SrPdAgSb2 (P4/nmm, #129)
functional: r²SCAN
formation energy from the elements: -0.69 eV atom⁻¹

SrCo2Si2 (Cmcm, #63)
functional: r²SCAN
average volume per atom: 18.3 Å^3/atom

RbLaI4 (C2/c, #15)
functional: r²SCAN+rVV10
VBM-referenced center of mass of the occupied I 5p partial DOS: -1.01 eV

Zr3Ni3Bi4 (I-43d, #220)
functional: r²SCAN
me* (DOS): 0.89 m₀
effective density of states for electrons at room temperature: 2.1e+19 cm⁻³
energy separation to the next conduction band: 0.00 eV
mh*: 1.5 m₀
mh* (DOS): 7.5 m₀
NV (300 K): 5.2e+20 cm⁻³

SbSF (Pnma)
functional: HSE06
computed lowest direct bandgap: 2.18 eV
computed electronic band gap Eg with SOC included: 2.02 eV
computed smallest direct gap including spin–orbit coupling (SOC): 2.13 eV

CoSCl (C2/m)
functional: r²SCAN+rVV10
average volume per atom: 17.5 Å^3/atom

Hf2Zr2Ni2In5 (P2/m, #10)
functional: r²SCAN
L* (CIELAB colour): 77
a*: 0.00
b* value: 1
C*: 1

MnNi4 (I4/m, #87)
functional: r²SCAN
compression modulus: 188 GPa